Computed values

When the (11-20) surface of rhombohedral Ga3AlN2P2 (R3m) (t_film = 8.8 Å) is calculated with r²SCAN, the mean NN distance is 2.003 Å, the extent of the slab's atomic coordinates along the surface normal is 8.027 Å and the shortest nearest-neighbor distance is 1.801 Å. We ran HSE06+D3 on a 2D form of orthorhombic BaSeS (Cmcm) (number of layers: 1) and found that its VBM depth below vacuum is 5.35 eV. We ran HSE on the (010) surface of monoclinic ordered CdS0.25Se0.75 (C2/m) (t_film = 9.8 Å) and found that its computed electronic band gap is 0.00 eV. We ran GGA-PBEsol on cubic mercuric fluoride and found that its computed largest gap near EF is 0.798 eV and its computed HOMO-LUMO gap is 0.798 eV. We ran r²SCAN on SrAuBi (F-43m) and found that its density of states within about 0.4 eV of the Fermi energy is 0.122 states/eV per atom, its G_VRH is 17.84 GPa, its modulus of elasticity (Hill average) is 47.81 GPa, its stiffness matrix element C11 is 84.19 GPa, its stiffness matrix element C12 is 32.52 GPa and its stiffness matrix element C44 is 13.87 GPa. We ran HSE06+D3 on monoclinic Hf2PtSe4Te2 (Cm) and found that its computed smallest direct gap is 0.896 eV. We ran GGA-PBEsol on tetragonal Ca4In2O (I41/amd) and found that its bulk modulus B0 is 48 GPa. When a neutral Rh-on-Pd antisite in RuRh6Pd (P4/mmm) (32-atom cell, from the pure elements) is calculated with HSE (remark: doubtful: it includes the strain energy of another functional's geometry), the formation enthalpy is -0.17 eV. We ran PET-OMat-S (machine-learned potential) on a Si_Al center in FeSi-type PtAl (1-in-16 replacement) and found that its ΔE_sub is 0.99 eV. When a V_Al[0] center in tetragonal Co3Ga2Al (P4/mmm) (vs. pure elements, 24 atoms/cell) is calculated with r²SCAN (remark: doubtful: it includes the strain energy of another functional's geometry), the formation enthalpy is 3.16 eV. We ran PET-OMAD-S (machine-learned potential) on a V_Y[0] center (14-fold site) in rhombohedral Y4Ag2InGa (R-3m) (vs. pure elements, 32 atoms/cell) and found that its formation enthalpy is 1.96 eV. We ran Stillinger-Weber (force field) on monoclinic ordered HgSe0.5S0.5 (Cm) and found that its bulk modulus B0 is 59 GPa.